First-principles data

W substituting for Al at the Σ5 (210)[001] symmetric tilt grain boundary in NiAl with the CsCl structure, substituting on the most compressed Al site, one solute atom per 0.73 nm² by r2SCAN meta-GGA (remark: not checked against measurements) → segregation energy from a substitutional site in bulk NiAl (negative if bound) -0.27 eV